{"formula": "Co2HfSi2", "sg": "I4/mmm", "case": "+1.6% biaxial strain in the (001) plane", "xc": "GGA-PBEsol", "DOS near E_F (about ±0.2 eV) [states/eV per atom]": 0.589, "energy difference ΔE with respect to the unstrained lattice [meV/atom]": 7.193, "average in-plane normal stress (+ tensile, − compressive) [GPa]": 5.019}
{"formula": "Al2 Ge2 S5", "case": "nanosheet", "xc": "r²SCAN", "calculated smallest direct gap [eV]": 1.297}
{"formula": "GeHfO4", "sg": "F-43m", "xc": "GGA-PBEsol", "mean electronic dielectric constant ε_∞": 2.298, "orientationally averaged refractive index in the long-wavelength limit": 1.516, "extraordinary minus ordinary refractive index": 0.000}
{"formula": "trigonal Mo3 N4 W1", "sg": "P3̄m1", "case": "-2.25% uniaxial strain along [0001]", "xc": "r²SCAN", "mean strain normal to the load axis [%]": 0.610}
{"formula": "Ag2ClF", "sg": "P4/mmm", "xc": "GGA-PBE", "electron effective mass [mₑ]": 0.33}
{"formula": "orthorhombic Ge1 Si1", "sg": "Ama2", "case": "+4.5% shear strain between [001] and [010]", "xc": "GGA-PBE", "energy difference ΔE with respect to the unstrained lattice [meV/atom]": 9.143, "tangential stress [GPa]": 2.915}
{"formula": "hexagonal Al1 Hf4 N3", "sg": "P6₃/mmc", "xc": "GGA-PBE", "DOS near E_F (about ±0.4 eV) [states/eV per atom]": 0.244}
{"formula": "CoNiO4", "case": "sheet, +1% uniaxial strain along a shortest lattice vector", "xc": "GGA-PBE", "DOS near E_F (about ±0.2 eV) [states/eV per atom]": 0.423, "spin polarization around the Fermi energy [%]": -93.44, "highest spin magnetic moment among all atomic sites [μ_B]": 0.761}